Mg–Tl pair (neutral atoms, isolated), lowest-energy state found, μ > 0 for Tl(δ+) polarity
functional: scalar-relativistic r2SCAN
dipole at 0.25 Å internuclear separation: -4.20 D
dipole at 0.3 Å internuclear separation: -4.71 D
dipole at 0.35 Å internuclear separation: -2.87 D
dipole at 0.4 Å internuclear separation: -0.65 D
dipole at 0.45 Å internuclear separation: 0.36 D
dipole at 0.5 Å internuclear separation: -0.02 D